| crystal | symmetry | case | method | remark | surface energy [J/m2] |
|---|---|---|---|---|---|
| As7BiIn8 | F-43m | (311)-oriented surface | r2SCAN+rVV10 | - | 0.74 |
| P4Sr3 | Fdd2 | (100)-oriented surface | DFT (r2SCAN) | - | 0.64 |
| Ag2BiCuSe4 | I-42m | (001)-oriented surface | r2SCAN+rVV10 | - | 0.42 |
| AgBe8Cd15O24 | P1 | (13-1)-oriented surface | DFT (r2SCAN) | may be polar | 0.92 |
| Ag2CdS3SeSn | Cm | (001)-oriented surface | DFT (r2SCAN) | - | 0.26 |
| OTi3 | P312 | (11-23)-oriented surface | DFT (r2SCAN) | - | 1.95 |
| AgMo6Se8 Chevrel phase | - | (10-11)-oriented surface | DFT (r2SCAN) | - | 0.33 |
| beta-La | - | (100)-oriented surface | DFT (r2SCAN) | - | 0.72 |
| As2K2Si | Ibam | (010)-oriented surface | DFT (r2SCAN) | - | 0.21 |
| NScTi2 | Cmmm | (100)-oriented surface | DFT (r2SCAN) | - | 1.66 |
| Ge2LaPt5 | Immm | (110)-oriented surface | DFT (r2SCAN) | - | 1.03 |
| Zn2OS | I-42d | (110) surface | r2SCAN+rVV10 | - | 0.87 |